Crystal & System & Functional & Remark & Result \\
\hline
α-cristobalite SiO2(101) with 4.9 single silanols per nm² & etch step (*O)3Si(SH) + HF(g) + H2O(g) → (*O)2SiF(SH) + *OH + H2O(g) (HF breaking the Si-O back bond, with H2O as the proton's relay), 1.63 nm² cell & HSE06-D3(BJ)//r2SCAN+rVV10 with a ωB97M-V cluster correction & not checked against measurements; a better way to the gas may need less & energy required to desorb the volatile reaction product 0.52 eV \\
β-Si3N4(0001) bearing 6.0 NH2 groups and 6.0 NH groups per nm² & reaction N-H* + MgCp2 → N-Mg(C5H5)* + CpH (first ligand exchange), 1.50 nm² surface cell & HSE06-D3(BJ)//r2SCAN+rVV10 & not checked against measurements; includes a rearrangement after desorption & E_des (product) -0.24 eV \\
AlN(10-10), with one F on each top Al and one H on each top N & etch step *AlF + *N + HF(g) + H2O(g) → *AlF-F + *N-H + H2O(g) (HF splitting its H-F bond over AlF and N, with H2O as the proton's relay), 0.93 nm² cell & HSE06-D3(BJ)//r2SCAN+rVV10 & not checked against measurements; a better way to the gas may need less & energy required to desorb the volatile reaction product 0.62 eV \\
otherwise clean Si(001)-2×1 with one As atom in the nearest top site of the same kind that isn't bonded to the site & reaction H* + H* → H2(g) (recombinative desorption) at neighbouring atoms of two dimers in one row (Si-H and Si-H), 2.36 nm² surface cell & RPBE//r2SCAN+rVV10 & not checked against measurements; a bare dimer is flat rather than buckled in some state; includes a rearrangement after desorption & E_des (product) -0.46 eV \\
stepped H-covered Si(001)-(2×1) with SB steps of the nonrebonded type & reaction H* + H* → H2(g) (recombinative desorption) at two neighbouring atoms of a step's edge (Ge-H and Ge-H), 4.73 nm² surface cell & rev-vdW-DF2//r2SCAN+rVV10 & not checked against measurements; a state with two lone dangling bonds may have a lower, spin-polarized form; includes a rearrangement after desorption; its electronic state is in doubt & E_des (product) 0.10 eV \\
MgCl2 (10-14) & ligand transfer Cl* + Hacac → acac* + HCl, which hands acac to a top Mg atom (originally bonded to 5 Cl), 1.56 nm² surface cell & rev-vdW-DF2//r2SCAN+rVV10 & not checked against measurements; includes a rearrangement after desorption & reaction energy of the product desorption step -0.30 eV \\
Cl-covered Ge(110) & reaction GeH4(g) + Cl* → GeH3* + HCl(g) (exchange with a surface group; the two bonds swap partners) at a surface Ge atom, 1.36 nm² surface cell & ωB97M-V//r2SCAN+rVV10 with a CCSD(T) cluster correction & not checked against measurements; a state may be no true minimum; includes a rearrangement after desorption; includes the strain of a crowded layer & E_des (product) -2.18 eV \\
Cl/Si(001)-(2×1) & reaction Si2H6(g) + Cl* → SiH3* + SiH3Cl(g) (exchange with a surface group; the two bonds swap partners) at a surface Si atom, 2.36 nm² surface cell & ωB97M-V//r2SCAN+rVV10 & not checked against measurements; includes a rearrangement after desorption & E_des (product) 0.05 eV \\
hydroxylated α-Al2O3(0001), with 15.3 bridging OH per nm² & reaction O-H* + SiMe3(NMe2) → O-SiMe3* + HNMe2 (first ligand exchange), 1.37 nm² cell & ωB97M-V//r2SCAN+rVV10 & not checked against measurements; includes a rearrangement after desorption; the by-product is still bonded & E_des (product) -1.75 eV \\
amorphous InGaZnO4 with a surface OH concentration of 6.9 per nm² & reaction O-H* + O-BCl2* → (O)2BCl* + HCl (later ligand exchange; following O-H* + BCl3 → O-BCl2* + HCl; the grafted B is bonded to one O and one OH of the surface), 1.16 nm² surface cell & r2SCAN+rVV10 & not checked against measurements; one patch of a glass that a learned potential made & E_des (product) 0.54 eV \\
Mo(110), with half a layer of O in threefold hollows (2×1) & etch step *Mo + *OH + HCl(g) → *Mo-Cl + H2O(g) (HCl turning OH into H2O; once the site has reacted with 1 HCl), 1.12 nm² surface cell & r2SCAN+rVV10 & not checked against measurements; a better way to the gas may need less & reaction energy of the product desorption step 0.83 eV \\
InP(100)-(2×2), ending in P dimers with one H each & etch step *In + *PH2 + HF(g) → *In-F + PH3(g) (HF turning PH2 into PH3; once the site has reacted with 1 HF), 1.39 nm² surface cell & RPBE//r2SCAN+rVV10 & not checked against measurements; a better way to the gas may need less; the product is barely a minimum & reaction energy of the product desorption step 1.21 eV \\
TiN(111), with a full layer of O in the places of the next N, and H on one O in three & etch step *Ti + *OH + HCl(g) → *Ti-Cl + H2O(g) (HCl turning OH into H2O), 0.93 nm² cell & rev-vdW-DF2//r2SCAN+rVV10 & not checked against measurements; a better way to the gas may need less; a surface atom is also pulled from its site & reaction energy of the product desorption step 0.83 eV \\
monoclinic HfO2(-111) chlorinated to 2.3 terminal and 6.9 bridging Cl per square nanometre & etch step *HfCl2 + *O + HF(g) + HF(g) → *HfCl2-F + *O-H + HF(g) (HF splitting its H-F bond over HfCl2 and O, with a second HF as the proton's relay), at a site where one Hf atom starts bonded to O at 1.98, O at 2.03, O at 2.06, O at 2.17, O at 2.31, Cl at 2.42, Cl at 2.73 Å, 1.31 nm² cell & r2SCAN+rVV10 & not checked against measurements; a better way to the gas may need less; includes the strain of a crowded layer & reaction energy of the product desorption step 0.69 eV \\
bare anatase TiO2(101) & etch step *OH + *OH → *O + H2O(g) (H2O forming from OH and a neighbouring OH; once the site has reacted with 2 HF), 1.16 nm² cell & ωB97M-V//r2SCAN+rVV10 & not checked against measurements; a better way to the gas may need less & reaction energy of the product desorption step 0.78 eV \\
(110) surface of niobium carrying 3.3 F per nm² on the terrace & etch step *NbF3 + *F → NbF4(g) (the Nb is an adatom, and takes F from the terrace), 1.23 nm² surface cell & r2SCAN+rVV10 & not checked against measurements; the open-shell product is less sure; the product is barely a minimum & reaction energy of the product desorption step 3.29 eV \\
adsorbate-free, TiO2-terminated (001) slab of tetragonal SrTiO3 & etch step *OH + *OH → *O + H2O(g) (H2O forming from OH and a neighbouring OH; once the site has reacted with 2 HBr), 1.21 nm² surface cell & RPBE//r2SCAN+rVV10 & not checked against measurements; a better way to the gas may need less & reaction energy of the product desorption step 0.40 eV \\
otherwise H-covered Si(001)-2×1, with one P atom just under the site & reaction Cl* + H* → HCl(g) (recombinative desorption) at the two atoms of one dimer (Si-Cl and Si-H), 2.36 nm² cell & HSE06-D3(BJ)//r2SCAN+rVV10 & not checked against measurements & E_des (product) 0.22 eV \\